We ran r²SCAN+rVV10 on spinel CuZr₂S₄ and found that its ΔE_f is -1.55 eV/atom.